compound & symmetry & case & method & remark & result \\
\hline
interstitial oxygen near the 4H-SiC(1$\bar{1}$00)/SiO$_{2}$ interface & - & depth 1.8 Å on the 4H-SiC side of interface 2, 1-C/1-Si bonded at q = +2, 3-fold Si bonded at q = -2 & HISS & one site in one model; a metastable level in HSE06; includes a wider rearrangement of the stack; the same calculation in HSE06 missed its lab check & E(-1/-2) − E$_{V}$ in terms of the 4H-SiC valence band edge 2.49 eV \\
amorphous 2:1:3 indium-gallium-zinc oxide & - & 36 Zn atoms, quenched sample no. 4, free of defects & LAK on r2SCAN geometries & such values missed their lab check; a learned potential made the glass & site-averaged absolute value of C_Q for ⁶⁷Zn (all Zn sites) 19.2 MHz; mean absolute ⁶⁷Zn quadrupolar coupling constant C_Q over the 28 sites coordinated by 4 O atoms 19.5 MHz; mean absolute ⁶⁷Zn quadrupolar coupling constant C_Q over the 8 sites coordinated by 5 O atoms 18.3 MHz \\
amorphous In-Ga-Zn oxide (In:Ga:Zn = 1:3:2) & - & Ga atom (bonded to 4 O at 1.85 to 1.88 Å), defect-free, quenched sample 6 & LAK on r2SCAN geometries & such values missed their lab check; a learned potential made the glass & C_Q(⁷¹Ga) -11.4 MHz \\
antipolar orthorhombic Pbca HfO$_{2}$ with a beryllium cation fraction of 3.12% and a compensating oxygen-vacancy concentration of 1.56% of O sites & - & +2% biaxial strain relative to the polar phase's (111) plane, lowest-energy orientation for this phase, one Hf$_{31}$BeO$_{63}$ SQS cell & DFT (r2SCAN) & not checked against measurements & relative energy (polar Pca2_1 film = 0) 11.1 meV per formula unit \\
indium zinc oxide (amorphous, 1 In per 5 Zn) & - & O atom (neighbours Zn at 1.97 Å (which has 4 O), In at 2.07 Å (5 O), Zn at 2.08 Å (5 O)), no defects, quench #6, broadening = 1 eV, energy calibrated to expt. ZnO peak & LAK with a full core hole on r2SCAN geometries & such values missed their lab check; a learned potential made the glass & O K-edge XANES onset energy at σ = 0.25 Mb 531.12 eV; O K-edge XAS centroid (528–548 eV) 538.07 eV; O K-edge XANES peak energy (peak 1 of 3) 533.6 eV; O K-edge XAS peak position (peak 2 of 3) 538.0 eV; energy of the 3rd of 3 absorption maxima at the oxygen K edge 546.4 eV \\
beta-Ga$_{2}$O$_{3}$ & C2/m, No. 12 & (Fe$_{Ga}$ + H$_{i}$) complex, 6-coordinate Ga site, mean Ga–O bond length 2.00 Å, spin-only moments 4 μB (charge +2) and 5 μB (charge +1) & DFT (r2SCAN) & the pair isn't bound at some charges; from an extrapolated curve; such barriers missed their lab check, and real ones can be far lower & ΔE$_{b}$ for e⁻ capture (Marcus), initial charge state +2 0.83 eV \\
a shorted capacitor of polar (Pca21) HfO2 (001) between Pd(111) electrodes & - & 8 cation planes thick, fcc Pd strained to fit the film, abrupt single-domain model, polarization counted from cubic fluorite & TASK on r2SCAN+rVV10 geometries & the same calculation in HSE06 missed its lab check; the electrode is strained by up to 5.3%; an electrode reconstructed & electron injection barrier at the electrode from which the polarization points away 3.26 eV; electron Schottky barrier height with polarization pointing toward the interface 4.04 eV; Schottky barrier for holes Φ$_{Bp}$ (P away from the contact) 2.62 eV; p-type Schottky barrier with polarisation pointing towards the interface 1.84 eV \\
Si on Ga's site near the interface of amorphous Al2O3 on amorphous InGaZnO4 & - & 0.3 Å into the amorphous InGaZnO4 from interface 2, at a site bonded to 5 O & hybrid DFT (HSE06) & one site in one model; this method missed its lab check & A$_{iso}$(17O) of the atom with the highest spin population, q = +2 -58.2 MHz \\
reaction Ti(C$_{6}$H$_{6}$)$_{2}$(g) + 2 SiH$_{3}$Cl(g) → TiSi$_{2}$(s) + 2 C$_{6}$H$_{6}$(g) + 2 H$_{2}$(g) + 2 HCl(g), per Ti(C$_{6}$H$_{6}$)$_{2}$ consumed & - & - & ωB97M(2) with measured sublimation enthalpies and rev-vdW-DF2's formation energy of the solid & the same calculation in ωB97M-V missed its lab check & reaction enthalpy at 298 K -0.60 eV \\
second transition state in the aqueous cleavage of the Si-N bond of Si(CH3)3-NHSiH3 (a cluster model of SiCN) by two HF & - & 3 further explicit waters, etchant at 1 mol/L, its parts already together, associative path; at this point: Si-N breaks & ωB97M-V/SMD//B3LYP-D4 & - & Wiberg bond order between the central Si and the leaving N 0.21; net atomic charge of the silicon centre from intrinsic atomic orbitals 1.54 e; leaving N atom charge (IAO) -0.97 e \\
β-Si$_{3}$N$_{4}$(0001) covered with NH$_{2}$ (6.0 nm⁻²) and NH (6.0 nm⁻²) & - & band of the symmetric N-H stretch of weakly hydrogen-bonded NH2 bonded to Si (2 modes per cell) at the reacting site after the step N-H* + HfI4 → N-HfI3* + HI, 1.5 nm² supercell & r2SCAN+rVV10 & not checked against measurements; the product may have lower forms & integrated IR absorption intensity per cell, polarised along the surface normal 39 km/mol \\
Si(100)-(2×1) with every dimer capped by one OH and one H, the OH groups aligned on one side of the row & - & C atom (in a molecule with no bond to the surface; bonded to H, 2 C and Hf; one of 5 alike) of intact adsorbed HfCp(NMe2)3, adsorbed at an areal density of 0.85/nm² & r2SCAN+rVV10 & the surface is metastable, as it has a lower form & bonded C–H distance 1.08 Å; internuclear distance of the carbon-carbon bond 1.42 Å; bonded C–Hf distance 2.52 Å; z − z(top heavy atom of the adsorbate-free surface) 4.3 Å \\
wurtzite CdS (P63mc) with Cl on 1.39% of the S sites (2.8×10²⁰ cm⁻³) & - & periodic array of neutral dopants, at the undoped r2SCAN+rVV10 lattice, no spin-orbit coupling & DFT (r2SCAN) & not checked against measurements & doping-induced valence band edge shift (aligned at the host cores) -0.021 eV; Bloch character retained by the valence band edge 98 %; percentage contribution of chlorine to the valence band maximum (VBM) 0.1 %; E$_{C}$(doped) − E$_{C}$(undoped) with the host cores aligned -0.036 eV; retained spectral weight at the conduction band minimum (CBM) 99 %; proportion of the CBM wavefunction residing on Cl 0.5 % \\
Al/Rh-terminated RhAl(110) precovered with 6.9 Al(CH$_{3}$) per nm², with a further Al(CH$_{3}$) adsorbed & - & 1.01 nm² surface supercell & rev-vdW-DF2 & - & net Bader charge of the adsorbate 1.07 e; work function shift upon adsorption -0.04 eV; wavenumber of the stiffest harmonic adsorbate mode 3025 1/cm \\
InGaZnO$_{4}$ (amorphous, low density, 5.24 g/cm³) & - & In atom (bonded to 6 O; 2.83 Å from the defect) at interstitial H (charge +1; as a hydroxyl; nearest metals Ga at 2.4 Å, Ga at 2.6 Å, In at 2.8 Å, In at 3.1 Å and Zn at 3.3 Å) & LAK on r2SCAN geometries & such values missed their lab check, which had only other elements; a learned potential made the glass; includes a lasting rearrangement of the glass & ¹¹⁵In quadrupolar coupling constant C_Q 265 MHz \\
monoclinic ZrO$_{2}$ & - & (Cl$_{O}$ + F$_{i}$) complex, charge -1, spin 1/2, on the O site with 3 Zr at a mean 2.09 Å, about C1 symmetry, nucleus: Zr with 7 O at 2.04 to 2.35 Å and 1 Cl at 3.26 Å, 4.01 Å from the atom with the most spin & r2SCAN on HSE06 geometries & hardly checked against measurements for such a metal; much of the isotropic part may be the PAW potential's error; the isotropic part is numerically unsure by about 3 MHz; the orbital term is left out, and may be large; the isotropic part lacks core polarization; in a test radical the isotropic part was over 25% off the all-electron value & a$_{iso}$(⁹¹Zr) 3.65 MHz \\